First-principles data

* KNa₄Ca₄(AsO₄)₄F (I4̄): r2SCAN calculated density 3.59 g/cm^3, energy relative to the most stable decomposition products 15 meV atom⁻¹, cohesive energy per atom 4.70 eV/atom
* Rb2Sn5As6 (I-43m): HSE06 computed VBM–CBM gap 0.70 eV